We ran r2SCAN+rVV10 on neutral interstitial O (O_i) in BaGa in R-3m, rhombohedral (Ba-rich limit, 28-atom supercell) and found that its defect formation energy is -4.2 eV.